tetragonal Ni2EuGe2 (I4/mmm); GGA-PBE; magnetization M: 0.00 μ_B/atom
tetragonal RhFe3Sr2Si4 (P-4m2); r²SCAN; magnetization M: 0.00 μ_B/atom
AlGe2TaO6 (R3); r²SCAN; magnetization M: 0.00 μ_B/atom
rhombohedral Zn3LaP3 (R3m); r²SCAN+rVV10; magnetization M: 0.00 μ_B/atom
monoclinic Cu2Na3SbO6 (C2/m); r²SCAN; magnetization M: 0.00 μ_B/atom
hexagonal Ni4SiB (P-6); r²SCAN; magnetization M: 0.00 μ_B/atom
orthorhombic CrMnRbS2 (Cmme); r²SCAN; magnetization M: 0.00 μ_B/atom
orthorhombic ScMnBa2O5 (Pnma); r²SCAN+U; magnetization M: 0.00 μ_B/atom